First-principles data

* CrMgO7P2 in C2, No. 5: r2SCAN, with a whole hole σ_abs at the first O K-edge XAS peak (FCH) 1.690 Mb, position of the first O K-edge XANES peak (full core hole) 536.37 eV, first-inflection energy of the oxygen K absorption edge with a full 1s core hole 534.2 eV, O K-edge XANES main peak position with a full core hole 536.4 eV